Simulation summary

We ran r2SCAN on Zr2NiRuSb2 (I-42d) (remark: signs depend on the cell's orientation) and found that its piezoelectric modulus d<sub>14</sub> is 4.9 pC/N and its piezoelectric modulus d<sub>36</sub> is 5.7 pC/N.

We ran r²SCAN+U on MnGaMoO6 (P42nm) (at 300 K) and found that its κ<sub>L</sub> ∥ a (within one 100 nm grain) is 9.4 W m-1 K-1, its intragranular κ<sub>lat</sub> along the b axis (grain size 100 nm) is 9.4 W m-1 K-1 and its intragrain lattice thermal conductivity along c for a grain size of 100 nm is 9.9 W m-1 K-1.

When GdOs<sub>2</sub>CP (Cmcm) is calculated with r2SCAN, the phonon free energy F<sub>ph</sub>(50 K) is 49 meV atom⁻¹, the phonon free energy F<sub>ph</sub>(100 K) is 46 meV atom⁻¹, the phonon free energy F<sub>ph</sub>(200 K) is 30 meV atom⁻¹, the phonon free energy F<sub>ph</sub>(298 K) is 5 meV atom⁻¹, the phonon free energy F<sub>ph</sub>(600 K) is -112 meV atom⁻¹ and the phonon free energy F<sub>ph</sub>(1000 K) is -323 meV atom⁻¹.

We ran r²SCAN+rVV10 on LaAg<sub>3</sub>(CN)<sub>6</sub>·3H<sub>2</sub>O (P6<sub>3</sub>/mcm) and found that its one-dimensional r.m.s. amplitude of vibration of silver atoms at 298 K is 0.166 Å, its one-dimensional r.m.s. amplitude of vibration of lanthanum atoms at 298 K is 0.101 Å, its one-dimensional r.m.s. amplitude of vibration of carbon atoms at 298 K is 0.150 Å, its one-dimensional r.m.s. amplitude of vibration of oxygen atoms at 298 K is 0.211 Å, its one-dimensional r.m.s. amplitude of vibration of nitrogen atoms at 298 K is 0.160 Å and its one-dimensional r.m.s. amplitude of vibration of hydrogen atoms at 298 K is 0.235 Å.